Computed values

PET-OMat-S (machine-learned potential) predicts that monoclinic Ni2SnSeS2 (space group C2/m, no. 12) has a ΔH_f of -0.35 eV atom⁻¹.